{"formula": "(100) B2 HfPt surface", "sg": "No. 221", "xc": "r²SCAN", "work function [eV]": 4.5}